Computed values

Calculations on Ca2AlF8 (space group C2/m) with r²SCAN+D3(BJ)-ATM yield a mean atomic volume of 12.5 A^3/atom.